Simulation summary

According to PBE, the point defect V_Ag^× in AuAgTe4 in P2/c, monoclinic (24-atom host supercell, chemical potentials taken from the elemental phases) has a formation energy of 0.70 eV. At the r2SCAN level, a neutral N interstitial in Rh in Fm-3m (27-atom cell, from the pure elements) shows a formation energy of 1.83 eV.